transition-state theory on ωB97M-V//r²SCAN+rVV10 run on amorphous HfO2 with 6.7 OH per nm², reaction O-[C3H9Si]* + LaCp3 → O-La(C5H5)2* + [C3H9Si]C5H5 (LaCp3 = tris(cyclopentadienyl)lanthanum) at a full inhibitor layer of (dimethylamino)trimethylsilane (bound by SiMe3(NMe2) + H* → SiC3H9* + C2H7N; 2.5 per nm²), 1.19 nm² cell, gas at 10 Pa (remark: not checked against measurements; one patch of a glass that a learned potential made; with estimated vibrations) finished: log10 of the rate constant from the adsorbed state in s⁻¹ at 250 °C = -18.3
transition-state theory on optB88-vdW//r²SCAN+rVV10 run on clean W(110) surface, reaction [C6H5N]H* + Y(MeCp)3 → [C6H5N]Y(MeCp)2* + MeCpH (Y(MeCp)3 = tris(methylcyclopentadienyl)yttrium) at a full inhibitor layer of aniline (bound by aniline → C6H6N* + ½ H2; 2.7 per nm²), 10 Pa gas pressure, 1.48 nm² cell (remark: not checked against measurements; with estimated vibrations) finished: log10 of the rate constant from the adsorbed state in s⁻¹ at 250 °C = -4.2
transition-state theory on optB88-vdW//r²SCAN+rVV10 run on clean Cu(111) surface, reaction [C2H3O2]* + Hf(OiPr)4 → OiPr* + [C2H3O2]Hf(OiPr)3* (Hf(OiPr)4 = tetraisopropoxohafnium) at a full inhibitor layer of acetic acid (bound by AcOH → C2H3O2* + ½ H2; 6.7 per nm²), 10 Pa gas pressure, 1.48 nm² cell (remark: not checked against measurements; a lower path may exist; with estimated vibrations) finished: log10 of the rate constant from the adsorbed state in s⁻¹ at 250 °C = -15.4
transition-state theory on rev-vdW-DF2//r²SCAN+rVV10 run on β-Si3N4(0001) with 6.0 Si-H/nm² and 6.0 NH/nm², reaction Si-H* + Ru(tmm)(CO)3 → Si-Ru(CO)3(tmm·H)* (Ru(tmm)(CO)3 = tricarbonyl(trimethylenemethane)ruthenium), 10 Pa gas pressure, 1.50 nm² cell (remark: this method missed its lab check on sticking probabilities; from a constrained structure, not a true saddle; with estimated vibrations) finished: log10 of the rate constant from the adsorbed state in s⁻¹ at 250 °C = -6.3
transition-state theory on rev-vdW-DF2//r²SCAN+rVV10 run on TiN(111), with a full layer of O in the places of the next N, and H on one O in three, carrying the product of O-H* + MoCp2H2 → O-MoH(C5H5)2* + H2, reaction MoH(C5H5)2* + H2 → MoH2(C5H5)* + CpH, 10 Pa gas pressure, 0.93 nm² cell (remark: not checked against measurements; from a constrained structure, not a true saddle; the precursor's own reaction is doubtful; the reference surface relaxed to a lower form; with estimated vibrations) finished: log10 of the rate constant from the adsorbed state in s⁻¹ at 250 °C = -0.4
transition-state theory on optB88-vdW//r²SCAN+rVV10 run on model of the native oxide film on cobalt, wurtzite CoO(0001) with bridging OH at a surface density of 5.7 nm⁻², reaction O-H* + Mo(NtBu)2(NMe2)2 → O-Mo(NtBu)(NHtBu)(NMe2)2* (Mo(NtBu)2(NMe2)2 = bis(tert-butylimido)bis(dimethylamido)molybdenum), 10 Pa gas pressure, 1.40 nm² cell (remark: r2SCAN+rVV10 missed its lab check on sticking probabilities; this method nearly closes the oxide's gap; with estimated vibrations) finished: log10 of the rate constant from the adsorbed state in s⁻¹ at 250 °C = 10.1
transition-state theory on rev-vdW-DF2//r²SCAN+rVV10 run on amorphous MoO3 with 4.1 OH per nm² (a model of molybdenum's native oxide), reaction MoCp2H2 → MoH(C5H5)2* + H* (MoCp2H2 = bis(cyclopentadienyl)dihydridomolybdenum), 1.46 nm² cell, gas at 10 Pa (remark: this method missed its lab check on sticking probabilities; one patch of a glass that a learned potential made; the path was followed in a higher electronic state) finished: log10 of the rate constant from the adsorbed state in s⁻¹ at 250 °C = 5.1
transition-state theory on rev-vdW-DF2//r²SCAN+rVV10 run on Ge(100)-(2×1), with one H on each dimer atom, reaction Ge-H* + MoO2Cl2 → Ge-(MoO2Cl2·H)*, 1.28 nm² cell, gas at 10 Pa (remark: this method missed its lab check on sticking probabilities; with estimated vibrations) finished: log10 of the rate constant from the adsorbed state in s⁻¹ at 250 °C = 5.5
transition-state theory on optB88-vdW//r²SCAN+rVV10 run on amorphous SiO2 film surface with an areal OH density of 4.1/nm², reaction Mo(CO)6 → Mo(CO)5* + CO at a full inhibitor layer of octylphosphonic acid (bound by OctPO3H2 + OH* → PC8H18O3* + H2O; 4.1 per nm²), 10 Pa gas pressure, 1.45 nm² cell (remark: not checked against measurements; from a constrained structure, not a true saddle; one patch of a glass that a learned potential made; the slab has a lower form; with estimated vibrations) finished: log10 of the rate constant from the adsorbed state in s⁻¹ at 250 °C = -48.0
transition-state theory on rev-vdW-DF2//r²SCAN+rVV10 run on clean CoSi2(111) surface with Si-Co-Si trilayer termination, reaction Hf(NMe2)4 → Hf(NMe2)3* + NMe2* (Hf(NMe2)4 = tetrakis(dimethylamido)hafnium) at a full inhibitor layer of butanethiol (bound by BuSH → C4H9S* + H*; 3.6 per nm²), 10 Pa gas pressure, 1.10 nm² cell (remark: not checked against measurements; a surface atom is drawn up, over an unknown barrier; from a constrained structure, not a true saddle; with estimated vibrations) finished: log10 of the rate constant from the adsorbed state in s⁻¹ at 250 °C = -44.5
transition-state theory on optB88-vdW//r²SCAN+rVV10 run on dimerized (100) face of Si0.5Ge0.5 (2×1 reconstruction, every dimer atom singly H-terminated), reaction Si-H* + MoCl5 → Si-MoCl4* + HCl, 10 Pa gas pressure, 1.22 nm² cell (remark: r2SCAN+rVV10 missed its lab check on sticking probabilities; one random arrangement of the alloy; with estimated vibrations) finished: log10 of the rate constant from the adsorbed state in s⁻¹ at 250 °C = 5.1
transition-state theory on ωB97M-V//r²SCAN+rVV10 run on hexagonal La2O3(0001) surface with a hydroxyl density of 10.0 OH/nm², reaction [C6H6N]* + HfCl4 → Cl* + [C6H6N]HfCl3 at a full inhibitor layer of aniline (bound by aniline + OH* → C6H6N* + H2O; 3.3 per nm²), less one molecule per cell,, 10 Pa gas pressure, 1.20 nm² cell (remark: not checked against measurements; from a constrained structure, not a true saddle; the constraint may raise the top; the products lie above the transition state; the slab has a lower form; the surface has many forms, and lower ones may exist; with estimated vibrations) finished: log10 of the rate constant from the adsorbed state in s⁻¹ at 250 °C = 8.0
transition-state theory on r²SCAN+rVV10 run on clean Ru(0001) surface, reaction [C5H14NSi]* + Hf(OtBu)4 → OtBu* + [C5H14NSi]Hf(OtBu)3* (Hf(OtBu)4 = tetrakis(tert-butoxo)hafnium) at a full inhibitor layer of (dimethylamino)trimethylsilane (bound by SiMe3(NMe2) → SiC5H14N* + ½ H2; 1.9 per nm²), 10 Pa gas pressure, 1.57 nm² cell (remark: not checked against measurements; a structure isn't fully relaxed; from a constrained structure, not a true saddle; with estimated vibrations) finished: log10 of the rate constant from the adsorbed state in s⁻¹ at 250 °C = -15.8
transition-state theory on optB88-vdW//r²SCAN+rVV10 run on amorphous Al2O3 film surface with an areal OH density of 7.2/nm², reaction [C6H5N]H* + InCp → [C6H5N]In* + CpH (InCp = (cyclopentadienyl)indium) at a full inhibitor layer of aniline (bound by aniline + OH* → C6H6N* + H2O; 4.5 per nm²), less one molecule per cell,, 10 Pa gas pressure, 1.11 nm² cell (remark: not checked against measurements; one patch of a glass that a learned potential made; the slab has a lower form; with estimated vibrations) finished: log10 of the rate constant from the adsorbed state in s⁻¹ at 250 °C = 0.8
transition-state theory on optB88-vdW//r²SCAN+rVV10 run on clean Mo(110) surface, reaction [C4H7O]* + MoF6 → F* + [C4H7O]MoF5* at a full inhibitor layer of butanal (bound by butanal → C4H7O* + ½ H2; 5.9 per nm²), less one molecule per cell,, 10 Pa gas pressure, 1.54 nm² cell (remark: not checked against measurements; from a constrained structure, not a true saddle; the adsorbed precursor is ionized, so this holds only at about one per cell; with estimated vibrations) finished: log10 of the rate constant from the adsorbed state in s⁻¹ at 400 °C = 5.5
transition-state theory on rev-vdW-DF2//r²SCAN+rVV10 run on clean C54-TiSi2(001) surface, reaction Hf(NMe2)4 → C8H23HfN4* + H* (by C-H scission; Hf(NMe2)4 = tetrakis(dimethylamido)hafnium) at a full inhibitor layer of butylphosphonic acid (bound by BuPO3H2 → PC4H10O3* + H*; 3.8 per nm²), less one molecule per cell,, 10 Pa gas pressure, 1.57 nm² cell (remark: not checked against measurements; the slab has a lower form; with estimated vibrations) finished: log10 of the rate constant from the adsorbed state in s⁻¹ at 250 °C = -1.5